amorphous SiBaYON (26.7 at.% Si, 7.6 at.% Ba, 3.8 at.% Y, 51.9 at.% O and 9.9 at.% N); r2SCAN+rVV10 (remark: a learned potential made the glass; this method failed its lab check; its conductivities tend to be low); diffuson thermal conductivity (Allen-Feldman) at 300 K 0.645 W/m·K; thermal diffusivity α at 300 K 0.349 mm²/s
amorphous lanthanum zirconium yttrium tantalum oxide (Zr/(La+Zr+Y+Ta) = 0.31, Y/(La+Zr+Y+Ta) = 0.2, Ta/(La+Zr+Y+Ta) = 0.18); r2SCAN+rVV10 (remark: a learned potential made the glass; this method failed its lab check; its conductivities tend to be low); diffuson thermal conductivity (Allen-Feldman) at 300 K 0.797 W/m·K; thermal diffusivity α at 300 K 0.347 mm²/s
amorphous Sn-Ge-O (cation ratio Sn:Ge = 77:23); r2SCAN+rVV10 (remark: a learned potential made the glass; this method failed its lab check; its conductivities tend to be low); diffuson thermal conductivity (Allen-Feldman) at 300 K 0.751 W/m·K; thermal diffusivity α at 300 K 0.311 mm²/s
amorphous tantalum titanium niobium tellurium oxide (Ti/(Ta+Ti+Nb+Te) = 0.21, Te/(Ta+Ti+Nb+Te) = 0.2, Nb/(Ta+Ti+Nb+Te) = 0.07); r2SCAN+rVV10 (remark: a learned potential made the glass; this method failed its lab check; its conductivities tend to be low); diffuson thermal conductivity (Allen-Feldman) at 300 K 0.687 W/m·K; thermal diffusivity α at 300 K 0.305 mm²/s
amorphous Zn43In30Ga27 oxide; r2SCAN+rVV10 (remark: a learned potential made the glass; this method failed its lab check; its conductivities tend to be low); diffuson thermal conductivity (Allen-Feldman) at 300 K 0.796 W/m·K; thermal diffusivity α at 300 K 0.302 mm²/s
amorphous B-Al-O (cation ratio B:Al = 65:35); r2SCAN+rVV10 (remark: a learned potential made the glass; this method failed its lab check; its conductivities tend to be low); diffuson thermal conductivity (Allen-Feldman) at 300 K 0.732 W/m·K; thermal diffusivity α at 300 K 0.386 mm²/s
amorphous aluminum zirconium oxide (Zr/(Al+Zr) = 0.34); r2SCAN+rVV10 (remark: a learned potential made the glass; this method failed its lab check; its conductivities tend to be low); diffuson thermal conductivity (Allen-Feldman) at 300 K 1.15 W/m·K; thermal diffusivity α at 300 K 0.464 mm²/s
amorphous SiZrON (29.3 at.% Si, 9.8 at.% Zr, 26.8 at.% O and 34.1 at.% N); r2SCAN+rVV10 (remark: a learned potential made the glass; this method failed its lab check; its conductivities tend to be low); diffuson thermal conductivity (Allen-Feldman) at 300 K 0.920 W/m·K; thermal diffusivity α at 300 K 0.450 mm²/s